Computed values

## GdPd (Cmcm), -1.5% uniaxial strain along [010], other dimensions held
DFT (PBEsol) results
computed Eg: 0.00 eV

## Sb3As (R-3m), -1.5% biaxial strain in the (0001) plane
DFT-LDA results
mean in-plane stress σ∥ (positive = tensile): -1.577 GPa